First-principles data

When the Cl_O defect in a-In-Ga-Zn-O with a cation ratio of In:Ga:Zn = 1:3:2 (O site originally coordinated by Ga (1.85 Å) and two In (2.09, 2.09 Å), EF at the CBM, referenced to ½Cl₂ and ½O₂) is calculated with r²SCAN (remark: a learned potential made the glass; not checked against measurements; one site in one model; in a larger cell the conduction band may take its electrons), the defect formation energy, q = -1 is 3.28 eV.